Calculated properties

[r2SCAN] lanthanum molybdenum carbide (LaMo4C4) [I4/m]: formation energy per atom = -0.24 eV atom⁻¹
[PBE] NbVRuAl intermetallic [F-43m]: formation energy per atom = -0.36 eV atom⁻¹
[PBE] BaNdB8 [Cmmm]: formation energy per atom = -0.33 eV atom⁻¹
[r²SCAN+U+rVV10] calcium iron bromide (CaFe2Br6) [Pnnm]: formation energy per atom = -1.27 eV atom⁻¹
[r2SCAN] Mn2Ba2GeAs3 [Pm]: formation energy per atom = -0.88 eV atom⁻¹
[r2SCAN] radium barium molybdenum oxide (Ra2BaMoO6) [C2/m]: formation energy per atom = -2.73 eV atom⁻¹
[r²SCANh] barium magnesium selenide (BaMgSe2) [R-3m]: formation energy per atom = -1.85 eV atom⁻¹
[PBE] Ni2CuSn intermetallic [Fm-3m]: formation energy per atom = -0.12 eV atom⁻¹
[r²SCAN+D4] GeAsS [P-3m1]: formation energy per atom = -0.17 eV atom⁻¹
[r2SCAN] barium nickel phosphide (BaNi2P4) [Cmce]: formation energy per atom = -0.74 eV atom⁻¹
[r²SCAN+rVV10] monoclinic EuO2H: formation energy per atom = -2.46 eV atom⁻¹
[HSE06+D3] TlLuO2 [R-3m]: formation energy per atom = -2.44 eV atom⁻¹
[r2SCAN] Ba3Hf2GeO9 [P-3m1]: formation energy per atom = -3.24 eV atom⁻¹
[r²SCAN+rVV10] WO3 [P-62m]: formation energy per atom = -2.30 eV atom⁻¹; vs measured: WO3 (P21/c): formation enthalpy = -201.45 kcal/mol, or -2.1839 eV/atom (298 K, yellow form)
[r2SCAN] BaTl2 intermetallic [P6_3/mmc]: formation energy per atom = -0.51 eV atom⁻¹
[r2SCAN] Ti2AgAl intermetallic [P4/mmm]: formation energy per atom = -0.21 eV atom⁻¹
[PBE] TiVO3 [R3c]: formation energy per atom = -2.62 eV atom⁻¹
[PBE] scandium niobium nickel silicide (ScNbNi2Si2) [Pmc2_1], non-spin-polarized: formation energy per atom = -0.82 eV atom⁻¹
[r²SCAN+U] vanadium oxide (VO2) [Fd-3m]: formation energy per atom = -2.33 eV atom⁻¹; vs measured: V2O4 (P21/c): formation enthalpy = -342 kcal/mol (298 K)
[r2SCAN] Ba2Au intermetallic [R-3m]: formation energy per atom = -0.55 eV atom⁻¹
[r2SCAN] La2NiCu3 intermetallic [Pmm2]: formation energy per atom = -0.21 eV atom⁻¹
[r2SCAN] BaSi2O5 [Pmn21]: formation energy per atom = -3.17 eV atom⁻¹; vs measured: BaSi2O5 (Pnma): formation enthalpy = -2553.1 kJ/mol (298 K)
[r²SCAN+U] barium lead cobalt oxide (BaPbCo2O6) [P312]: formation energy per atom = -1.56 eV atom⁻¹
[r²SCAN+rVV10] Na2TeCl6 [R-3]: formation energy per atom = -1.39 eV atom⁻¹